CH2CHCC adsorbed on the Al/Rh termination of RhAl(110); RPBE//rev-vdW-DF2 (remark: the same calculation in rev-vdW-DF2 missed its lab check); formation energy (against CH4(g) and H2(g)) 6.56 eV
CH3N(CH)CH2CN(CH3)CH3/Co(0001) adsorption system; r2SCAN+rVV10//rev-vdW-DF2 (remark: the same calculation in rev-vdW-DF2 missed its lab check); formation energy (against CH4(g), NH3(g) and H2(g)) 6.79 eV
C2 adsorbate on PtSi(011) with Si termination, indexed with axes b < a < c; optB88-vdW//rev-vdW-DF2 (remark: the same calculation in rev-vdW-DF2 missed its lab check); formation energy (against CH4(g) and H2(g)) 4.98 eV
interstitial oxygen in amorphous indium gallium zinc oxide (In:Ga:Zn = 1:3:2), peroxide-type site, coordination in charge state 0: O_a (Ga 1.89 Å, In 2.13 Å), O_b (Ga 1.93 Å, In 2.55 Å), Fermi level: CBM, reference: ½O2; DD-PBE0 (remark: a learned potential made the glass; not checked against measurements, and a related check on crystals missed; one site in one model); formation energy (charge 0) 1.09 eV; formation energy (charge -2) -2.32 eV
amorphous indium zinc oxide (In:Zn = 1:5 in atomic ratio) with interstitial oxygen, at a site where it rests at charge 0 as a peroxide ion, with O bonded to Zn at 2.05 Å, In at 2.39 Å, and O bonded to Zn at 2.03 Å, Zn at 2.22 Å, Fermi level at the conduction band minimum, against ½O2; r2SCAN (remark: a learned potential made the glass; not checked against measurements, and a related check on crystals missed; a single hole may be bound too weakly; one site in one model); formation energy (charge -1) 0.32 eV
interstitial O in amorphous InGaZnO4 of low density (4.75 g/cm³), at a site where it rests at charge 0 as a peroxide ion, with O bonded to Ga at 1.86 Å, and O bonded to Zn at 1.97 Å, In at 2.14 Å, Fermi level at the conduction band minimum, against ½O2; HISS (remark: a learned potential made the glass; not checked against measurements, and a related check on crystals missed; a single hole may be bound too weakly; one site in one model); formation energy (charge -1) 0.04 eV
one N atom replacing one O atom in amorphous In-Ga-Zn oxide (In:Ga:Zn atomic ratio 1:1:2), at an O site originally bonded to In at 2.04 Å, Zn at 2.07 Å, Zn at 2.10 Å, In at 2.17 Å, Fermi level at the conduction band minimum, against ½N2 and ½O2; DD-PBE0 (remark: a learned potential made the glass; not checked against measurements, and a related check on crystals missed; one site in one model); formation energy (charge +1) 5.69 eV; formation energy (charge -1) 3.19 eV
cyclo[CH2CH2CH2CH2CH] adsorbed on Al-terminated Al3Ta(110); RPBE//rev-vdW-DF2 (remark: the same calculation in rev-vdW-DF2 missed its lab check); formation energy (against CH4(g) and H2(g)) 4.93 eV
interstitial oxygen in amorphous indium gallium zinc oxide (In:Ga:Zn = 2:3:1), peroxide-type site, coordination in charge state 0: O_a (Ga 1.89 Å, In 2.37 Å), O_b (Ga 1.94 Å, In 2.20 Å), Fermi level: CBM, reference: ½O2; DD-PBE0 (remark: a learned potential made the glass; not checked against measurements, and a related check on crystals missed; one site in one model); formation energy (charge 0) 1.02 eV; formation energy (charge -2) -1.54 eV
near-interfacial V_O in model 2 of an amorphous SiO2/InGaZnO4 bilayer, both layers amorphous, 2.3 Å from interface 1 in a-InGaZnO4, coordinated by 1 Ga, 1 In and 1 Zn, E_F at the a-InGaZnO4 VBM, chemical potential referenced to O2 molecules; r2SCAN (remark: one site in one model; includes a wider rearrangement of the stack; not checked against measurements); formation energy (charge 0) 4.24 eV
RhF adsorbed on I-precovered Rh(111) with 4.0 I atoms per nm², periodic surface cell of 1.01 square nanometres; optB88-vdW//rev-vdW-DF2 (remark: the same calculation in rev-vdW-DF2 missed its lab check on clean surfaces); formation energy (against Rh(s), HF(g) and H2(g)) 0.98 eV; change in adsorption energy from the clean surface (positive if weaker) 0.05 eV
substitutional F on the O site in amorphous In-Zn-O (In:Zn = 1:2), averaged over sites, E_F = CBM, ½F2 and ½O2 references; HISS (remark: a learned potential made the glass; not checked against measurements; the sites that gave a value needn't be typical; some sites trap no further electrons; some of its traps are shallow in r2SCAN, and may ionise in a larger cell); formation energy (charge -1) 0.48 eV
CH2C(C)O adsorbed on Pt(111); optB88-vdW//rev-vdW-DF2 (remark: the same calculation in rev-vdW-DF2 missed its lab check); formation energy (against CH4(g), H2O(g) and H2(g)) 3.84 eV
missing O atom near the interface of an Al2O3 film on Si(001), 6.7 Å into the amorphous Al2O3 from interface 1, the upper (001) face of Si against Al2O3, at a site bonded to 3 Al, Fermi level at the VBM of Si, against O2 molecules; HISS (remark: one site in one model; not checked against measurements); formation energy (charge 0) 5.94 eV
one N atom replacing one O atom in amorphous In-Ga-Zn oxide (In:Ga:Zn atomic ratio 1:1:4), at an O site with original bond lengths of 1.85 and 1.85 Å (Ga–O) and 1.92 Å (Zn–O), E_F at the CBM, relative to ½N2 and ½O2; DD-PBE0 (remark: a learned potential made the glass; not checked against measurements, and a related check on crystals missed; one site in one model); formation energy (charge +1) 5.93 eV; formation energy (charge -1) 3.31 eV
Ru(chd) adsorbed on Ru(0001), chd: 1,3-cyclohexadiene; r2SCAN+rVV10//rev-vdW-DF2 (remark: the same calculation in rev-vdW-DF2 missed its lab check); formation energy (against Ru(s), CH4(g) and H2(g)) 6.12 eV
an interstitial O2 molecule in amorphous In-Ga-Zn oxide (In:Ga:Zn = 1:3:6), at a site beside a void where it rests at charge 0 as a triplet O2 molecule, with O bonded to no metal, and O bonded to no metal, Fermi level at the conduction band minimum, against O2 gas; HSE06 (remark: a learned potential made the glass; not checked against measurements, and a related check on crystals missed; without dispersion; one site in one model; includes a lasting rearrangement of the glass); formation energy (charge -2) -1.38 eV
adsorbed SiHCl2 on the Ru/Si-terminated (110) surface of CsCl-type RuSi; rev-vdW-DF2 (remark: this method missed its lab check); formation energy (against HCl(g), SiH4(g) and H2(g)) -3.10 eV
CMo (P-6m2), neutral C vacancy defect; RPBE on r2SCAN geometries (remark: not checked against measurements); formation energy (against diamond) 1.87 eV
interstitial fluorine in amorphous indium gallium zinc oxide (In:Ga:Zn = 3:2:1), fluoride site in the -1 state, F–cation distances 1.93 Å (Ga), 2.29 Å (In), 2.58 Å (In), E_F at the CB edge, vs. ½F2; HSE06 (relaxed in HSE06) (remark: a learned potential made the glass; not checked against measurements; one site in one model); formation energy (charge -1) -3.01 eV
N vacancy near the interface of SiO2 deposited on the polar faces of GaN, 1.3 Å into the GaN from interface 1, the Ga face, (0001), of GaN against SiO2, at a site bonded to 4 Ga, Fermi level at the VBM of GaN, against N2 molecules; HISS (remark: one site in one model; not checked against measurements); formation energy (charge -2) 11.80 eV; formation energy (charge -3) 16.40 eV
CH adsorbed on the Al/Sc termination of Al3Sc(111); optB88-vdW//rev-vdW-DF2 (remark: the same calculation in rev-vdW-DF2 missed its lab check); formation energy (against CH4(g) and H2(g)) 1.21 eV
SiHN(CH3)2/Mo(321) adsorption system; RPBE//rev-vdW-DF2 (remark: the same calculation in rev-vdW-DF2 missed its lab check); formation energy (against CH4(g), NH3(g), SiH4(g) and H2(g)) 0.39 eV
homoepitaxial Ir adatom on fcc Ir(111), ideal, unreconstructed surface; RPBE (remark: not checked against measurements); formation energy (against the bulk) 1.62 eV
interstitial fluorine in amorphous indium gallium zinc oxide (In:Ga:Zn = 10:1:1), site-averaged, Fermi level at the conduction band minimum (n-type limit), ½F2 reference; DD-PBE0 (remark: a learned potential made the glass; not checked against measurements); formation energy (charge -1) -3.10 eV
a-ZrO2/a-Al2O3 interface with a nearby oxygen vacancy, 0.1 Å from interface 1 in a-Al2O3, coordinated by 1 Al and 2 Zr, E_F at the a-ZrO2 VBM, chemical potential referenced to O2 molecules; r2SCAN (remark: one site in one model; the defect moves or rebonds away from this site; a lower structure may be missing; not checked against measurements); formation energy (charge +2) -1.61 eV
surface-bound SiClCH3 on silicon-terminated Mo3Si(110); optB88-vdW//rev-vdW-DF2 (remark: the same calculation in rev-vdW-DF2 missed its lab check); formation energy (against CH4(g), SiH4(g), HCl(g) and H2(g)) -1.57 eV
CH2NCH on the Mo/Si-terminated (110) surface of tetragonal MoSi2; rev-vdW-DF2 (remark: this method missed its lab check); formation energy (against CH4(g), NH3(g) and H2(g)) 2.05 eV
substitutional F on the O site in amorphous In-Zn-O (In:Zn = 2:1), for E_F at the conduction band minimum and ½F2 and ½O2 reservoirs, at the oxygen site formerly bound to indium at 2.09, 2.09 and 2.12 Å; HSE06 (remark: a learned potential made the glass; not checked against measurements; one site in one model); formation energy (charge +1) -1.74 eV
CH2C(C)CH adsorbed on Al-terminated RuAl(100) precovered with 1.9 tmm per nm², 1.07 nm² cell, tmm: trimethylenemethane; optB88-vdW//rev-vdW-DF2 (remark: the same calculation in rev-vdW-DF2 missed its lab check on clean surfaces); formation energy (against CH4(g) and H2(g)) 5.69 eV; change in adsorption energy from the clean surface (positive if weaker) -0.04 eV
SiIN(CH3)2 adsorbate on the Si termination of TiSi(210) (axis convention b < c < a); optB88-vdW//rev-vdW-DF2 (remark: the same calculation in rev-vdW-DF2 missed its lab check); formation energy (against CH4(g), NH3(g), SiH4(g), HI(g) and H2(g)) -0.92 eV
CH3N(C)CH3/Cu(111) adsorption system; r2SCAN+rVV10//rev-vdW-DF2 (remark: the same calculation in rev-vdW-DF2 missed its lab check); formation energy (against CH4(g), NH3(g) and H2(g)) 3.91 eV